r²SCAN predicts that Sr2Cu3O4Cl2 [I4/mmm] (at 600 K) has a lattice thermal conductivity κL of 2.1 W/(m K), an isotope-pure lattice thermal conductivity (LTC) of 2.1 W/(m K), a lattice thermal conductivity of a polycrystal with 100 nm grains of 1.9 W/(m K), a lattice component of thermal diffusivity of 0.92 mm²/s, a heat capacity at constant volume (Cv) of 2.31 MJ/(m³ K) and an anharmonic linewidth/frequency (heat-capacity-weighted, %) of 6.8.
r2SCAN+rVV10 gives 2H-MoSeS (temperature: 300 K) a median group velocity vg of the heat carriers in the most thermally resistive direction of 1.5 km/s and a median τ of heat-carrying phonons along the direction of lowest κ of 94 ps.
r²SCAN gives YCuSe2 [P3m1] a largest electro-optic tensor element rij of 2.78 pm/V, a max. electro-optic FOM (n³r) of 70.3 pm/V and a largest electro-optic n³r normalised to the permittivity along the field of 5.77 pm/V.
HSE06 + SOC gives free carriers (electrons) in monoclinic Cu2CdGeTe3Se [Cm, No. 8] a thermoelectric power (TEP) at 900 K with doping of 1e+18 per cubic centimetre of -245 μV K⁻¹, a thermoelectric power (TEP) at 900 K with doping of 1e+19 per cubic centimetre of -295 μV K⁻¹ and a thermoelectric power (TEP) at 900 K with doping of 1e+20 per cubic centimetre of -144 μV K⁻¹.
r²SCAN gives YBO3 [R-3c] (at 300 K) a third-order force as a percentage of the second-order force for classical thermal displacements of 14, a 100 × τ_4ph⁻¹/τ_total⁻¹ for heat-carrying modes of 8 and a percentage contribution of tunneling to thermal conductivity of 5.
HSE06 + SOC gives hole carriers in tetragonal SrAgTeF [P4/nmm, No. 129] a thermoelectric power (TEP) at 600 K with doping of 1e+18 per cubic centimetre of 567 μV K⁻¹, a thermoelectric power (TEP) at 600 K with doping of 1e+19 per cubic centimetre of 370 μV K⁻¹, a thermoelectric power (TEP) at 600 K with doping of 1e+20 per cubic centimetre of 184 μV K⁻¹ and a thermoelectric power (TEP) at 600 K with doping of 1e+21 per cubic centimetre of 81 μV K⁻¹.
r2SCAN + SOC gives holes in MgHgS2 [Cm] a thermoelectric power (TEP) at 600 K with doping of 1e+18 per cubic centimetre of 662 μV K⁻¹, a thermoelectric power (TEP) at 600 K with doping of 1e+19 per cubic centimetre of 464 μV K⁻¹, a thermoelectric power (TEP) at 600 K with doping of 1e+20 per cubic centimetre of 274 μV K⁻¹ and a thermoelectric power (TEP) at 600 K with doping of 1e+21 per cubic centimetre of 126 μV K⁻¹.
HSE06 + SOC predicts that hole carriers in cubic BeO [F-43m, No. 216] has a thermoelectric power (TEP) at 900 K with doping of 1e+18 per cubic centimetre of 831 μV K⁻¹, a thermoelectric power (TEP) at 900 K with doping of 1e+19 per cubic centimetre of 633 μV K⁻¹, a thermoelectric power (TEP) at 900 K with doping of 1e+20 per cubic centimetre of 435 μV K⁻¹ and a thermoelectric power (TEP) at 900 K with doping of 1e+21 per cubic centimetre of 242 μV K⁻¹.
r²SCAN gives rhombohedral ordered Sr3.5Ca0.5PtO6 [R32, No. 155] a first-neighbor distance r(Pt–O) of 2.06 Å, a first-neighbor distance r(Ca–O) of 2.35 Å and a first-neighbor distance r(Sr–O) of 2.44 Å.
r²SCAN gives InGa3O6 [Cm] an O a-axis RMS displacement at 298 K of 0.088 Å, a r.m.s. amplitude of vibration of oxygen parallel to the b axis at 298 K of 0.078 Å and an rms thermal displacement of O atoms parallel to c at 298 K of 0.093 Å.
r2SCAN+U predicts that rhombohedral ZnMn2GeO6 [R3, No. 146] (temperature: 600 K) has a cutoff frequency for 50% of the phonon heat transport in 100 nm grains of 76 cm-1 and a cutoff frequency for 90% of the phonon heat transport in 100 nm grains of 244 cm-1.
r²SCAN predicts that orthorhombic Lu2ZrO5 [Cmcm, No. 63] (temperature: 600 K) has a lattice thermal conductivity along the a axis within a single 100 nm grain of 4.4 W/(m K), a b-axis lattice thermal conductivity of a single 100 nm grain of 2.8 W/(m K) and a κL along c in a single 100 nm grain of 4.2 W/(m K).
r²SCAN predicts that tetragonal CdAu2F8 [P4/mcc, No. 124] has a band center of the strongest IR absorption of 564 cm-1, a maximum IR mode intensity of 680 km/mol, a sum of IR intensities of 1977 km/mol and a maximum polar-mode LO frequency ωLO of 632 cm-1.
r²SCAN predicts that hexagonal WNiP2 [P6_3/mmc, No. 194] has a median phonon energy weighted by contribution to the resistivity at 77 K of 13 meV.
r²SCAN predicts that hexagonal LiCdBO3 has a phonon cut-off frequency ν_max of 1359 cm-1, an ωLO,max at Γ of 1359 cm-1, an average phonon frequency of 480 cm-1, a Debye characteristic temperature from the first moment of the phonon spectrum of 921 K, a largest gap in the phonon spectrum of 265 cm-1 and a ZPVE of 89.3 meV per atom.
r2SCAN+rVV10 predicts that monoclinic CrTeSe4 [P2/m, No. 10] has a Se a-axis RMS displacement at 298 K of 0.108 Å, a r.m.s. amplitude of vibration of selenium parallel to the b axis at 298 K of 0.093 Å and an rms thermal displacement of Se atoms parallel to c at 298 K of 0.099 Å.